compound  system  method  remark  q (stable for all E_F in the 4H-SiC gap) [e]
O vacancy near the interface of SiO₂ on both polar faces of 4H-SiC  4.3 Å into the amorphous SiO2 from interface 2, the C face, (000-1), of 4H-SiC against SiO2, at a site bonded to 2 Si  hybrid DFT (HSE06)  one site in one model; shallow levels aren't counted  0.00